Simulation summary

At the HSE06 on r²SCAN geometries level, an O atom (bonded to 3 In and 1 Zn at 2.04 to 2.35 Å) in amorphous In-Zn oxide (In:Zn = 2:1) (defect-free, quenched sample 6) (remark: such values missed their lab check; a learned potential made the glass) shows a C_Q (e²qQ/h) of ¹⁷O of 2.20 MHz.